* a single Pt adatom at a B step (with a triangular microfacet) of Au(111): RPBE (remark: the same calculation in r2SCAN+rVV10 missed its lab check on barriers; the adatom is metastable, as it's lower once it enters or rearranges the surface) energy barrier for adatom hops across the upper terrace 0.132 eV, step-edge diffusion barrier (hopping along the step's foot) 0.507 eV, activation energy for hopping down over the step edge, starting at the upper edge 0.649 eV, EES (hopping), descent saddle relative to terrace saddle 0.299 eV, step-descent barrier by exchange, from the upper step edge 0.195 eV, ES barrier for descent by exchange, E_saddle(step) − E_saddle(terrace) -0.155 eV
* one adsorbed gold atom at a step with a triangular microfacet (B type) on the (111) surface of palladium: RPBE (remark: the same calculation in r2SCAN+rVV10 missed its lab check on barriers; the slab's magnetism may be an artefact) energy barrier for adatom hops across the upper terrace 0.103 eV, step-edge diffusion barrier (hopping along the step's foot) 0.390 eV, activation energy for hopping down over the step edge, starting at the upper edge 0.369 eV, EES (hopping), descent saddle relative to terrace saddle 0.213 eV, step-descent barrier by exchange, from the upper step edge 0.399 eV, ES barrier for descent by exchange, E_saddle(step) − E_saddle(terrace) 0.243 eV